{"compound": "bare Rh(111) facet", "system": "reaction AlCl3 → AlCl2* + Cl* (dissociative adsorption), 0.99 nm² cell", "method": "transition-state theory on r2SCAN+rVV10", "remark": "this method missed its lab check on barriers; r2SCAN+rVV10's magnetism here may be an artefact", "base-10 logarithm of the rate constant (s⁻¹) at 100 °C, with the adsorbed state as the initial state": 11.3, "base-10 logarithm of the rate constant (s⁻¹) at 200 °C, with the adsorbed state as the initial state": 11.6, "base-10 logarithm of the rate constant (s⁻¹) at 300 °C, with the adsorbed state as the initial state": 11.7, "base-10 logarithm of the rate constant (s⁻¹) at 400 °C, with the adsorbed state as the initial state": 11.8}
{"compound": "the gas-phase reaction GeMe3(NHtBu) → GeMe3(NH2) + Me2C=CH2", "method": "PBE0-D3(BJ)", "absolute wavenumber of the transition state's imaginary normal mode [1/cm]": 950, "breaking C-H bond length in the transition state [angstrom]": 1.738, "breaking N-C bond length in the transition state [angstrom]": 1.588, "transition-state N-H bond length (bond being formed) [angstrom]": 1.127}
{"compound": "Gd,Ce-codoped m-HfO2 (P21/c), 12.5% Gd and 6.25% Ce per cation site, compensating V_O on 3.12% of O sites", "system": "stress-free, one quasi-random Hf26Gd4Ce2O62 cell", "method": "r2SCAN+rVV10", "remark": "not checked against measurements; the polar phase is strongly distorted", "energy relative to the polar o-phase (Pca2_1) [meV per formula unit]": 14.7}
{"compound": "amorphous mixed oxide of indium, gallium and zinc in the atomic proportions 4:2:3", "system": "O atom (bonded to 2 In, 1 Ga and 1 Zn; 2.27 Å from the defect) at an O vacancy (charge +2; the missing O was bonded to 2 In, 1 Ga and 1 Zn; nearest metals Zn at 2.0 Å, In at 2.2 Å, Ga at 2.3 Å, In at 2.6 Å and Zn at 3.1 Å)", "method": "HSE06 on r2SCAN geometries", "remark": "such values missed their lab check; a learned potential made the glass", "oxygen-17 quadrupolar coupling C_Q [MHz]": 3.45}
{"compound": "dissociation of BH2I⁻ into BHI and H⁻ in the gas phase", "method": "ωB97M-V//ωB97X-D3(BJ)", "remark": "not checked against measurements", "dissociation energy at 0 K [eV]": 4.21}
{"compound": "intermediate in the aqueous cleavage of the Si-Si bond of Si(SiH3)2(OH)-SiH3 (a cluster model of silicon) by NH3", "system": "3 further explicit waters, etchant at 1 mol/L, direct path with no adduct; at this point: with the bond broken and a new group on the center", "method": "ωB97M-V/SMD//B3LYP-D4", "Wiberg bond order between the central Si and the leaving Si": 0.03, "intrinsic atomic orbital (IAO) charge on the Si center [e]": 0.95, "leaving Si atom charge (IAO) [e]": -0.22, "Wiberg bond index of the newly formed Si–N bond": 0.60}
{"compound": "SiH2(NEt2)2 adsorbed on hydroxylated monoclinic ZrO2(-111), with 4.5 bridging OH per nm²", "system": "coverage 0.75 per nm², intact", "method": "r2SCAN+rVV10", "remark": "a bond of the surface opens", "deformation energy of the surface [eV]": 1.00, "distortion energy of the adsorbate, E_dist,ads [eV]": 1.70, "adsorbate-slab interaction energy, excluding deformation energies [eV]": -4.50, "adsorption energy contribution from nonlocal vdW correlation [eV]": -0.88}
{"compound": "Ir(111), with a quarter layer of O in fcc hollows (2×2)", "system": "F atom (in a molecule with no bond to the surface; bonded to Cl; F-Cl 1.66 Å) of intact adsorbed ClF3, coverage 0.98 per nm²", "method": "RPBE ΔSCF on r2SCAN+rVV10 geometries", "remark": "its lab check passed, but had no case like this; partly dissociated, with a bond stretched by over 18%; at best metastable, as a reacted form is lower; a charge-transfer final state, so the main line may lie higher", "F 1s core-level binding energy relative to E_F (calibrated against one experimental peak) [eV]": 683.84}
{"compound": "splitting of chemisorbed CHOH into adsorbed HCO and a hydrogen adatom on Al-terminated Al3Ti(110)", "method": "rev-vdW-DF2", "O-H bond length in the transition state (breaking bond) [angstrom]": 1.20, "ν_imag of the transition state (magnitude, slab frozen) [1/cm]": 997, "net atomic Bader charges summed over the adsorbate in the transition state [e]": -1.75, "ΔZPE‡ (forward) [eV]": -0.15}
{"compound": "InGaZnO4 (amorphous)", "system": "O atom (bonded to 1 In, 1 Ga and 2 Zn at 1.86 to 2.18 Å), defect-free, quenched sample 3", "method": "LAK on r2SCAN geometries", "remark": "such values missed their lab check; a learned potential made the glass", "oxygen-17 quadrupolar coupling C_Q [MHz]": -1.92}
{"compound": "orthorhombic TiSi2", "space_group": "#63", "system": "disorder due to antisite defects, long-range order parameter 0.75, where 1 is ordered and 0 random", "method": "r2SCAN on PBEsol geometries", "approximate Ti share of the projected DOS at the Fermi level [%]": 81, "approximate Si share of the projected DOS at the Fermi level [%]": 19}
{"compound": "bixbyite In2O3", "system": "indium–oxygen divacancy, charge 0, spin 1/2, on the In site with 6 O at a mean 2.19 Å, about C1 symmetry, nucleus: In with 6 O at 2.13 to 2.25 Å, 2.25 Å from the atom with the most spin", "method": "PBEsol on HSE06 geometries", "remark": "this charge is never the stable one; the sign means little, as η is near 1", "NQCC of ¹¹⁵In [MHz]": 140}
{"compound": "a-InZnO (In:Zn = 1:1)", "system": "In atom (bonded to 5 O; to 6 O without the defect; 2.31 Å from the defect) at an O vacancy (charge 0; the missing O was bonded to 1 In and 3 Zn; nearest metals Zn at 1.4 Å, Zn at 1.8 Å, Zn at 1.9 Å, In at 2.3 Å and Zn at 3.0 Å)", "method": "r2SCAN meta-GGA", "remark": "not checked against measurements; a learned potential made the glass; with the core hole its sign may differ", "initial-state indium 1s core-electron binding energy minus its mean value in the film without defects [eV]": -0.06, "defect-induced initial-state shift in the In 1s binding energy of the same atom [eV]": 0.27}
{"compound": "anatase TiO2 co-doped with 2 In and 2 Ta on Ti sites per 8 formula units", "system": "lowest arrangement found, stress-free, space group P-1, the ideal anatase cell's axes a ≤ b", "method": "r2SCAN+rVV10", "remark": "not checked against measurements", "a-axis length [angstrom]": 3.865, "lattice constant b [angstrom]": 3.867, "length of lattice vector c [angstrom]": 10.055, "V/Z [Å3]": 37.56, "largest deviation of α, β or γ from 90° [deg]": 0.9}
{"compound": "gas-phase dissociative ionization e⁻ + B(NMe2)2 → B(NMe2)⁺ + NMe2 + 2 e⁻", "method": "ωB97M-V//ωB97X-D3(BJ)", "remark": "not checked against measurements", "thermodynamic energy threshold E_thr at 0 K [eV]": 11.58}
{"compound": "bare Ru(0001)", "system": "reaction Hf(NEtMe)4 → Hf(NEtMe)3* + NEtMe* (Hf(NEtMe)4 = tetrakis(ethylmethylamido)hafnium) at a full inhibitor layer of acetylacetone (enol) (bound by Hacac → C5H7O2* + ½ H2; 2.5 per nm²), 1.57 nm² cell, gas at 10 Pa", "method": "transition-state theory on optB88-vdW//r2SCAN+rVV10", "remark": "not checked against measurements; the inhibitors move aside, over an unknown barrier; with estimated vibrations", "base-10 logarithm of the per-site net rate in s⁻¹ at 150 °C, assuming no competing reactions": -14.5, "base-10 logarithm of the per-site net rate in s⁻¹ at 250 °C, assuming no competing reactions": -13.0, "base-10 logarithm of the per-site net rate in s⁻¹ at 350 °C, assuming no competing reactions": -12.0}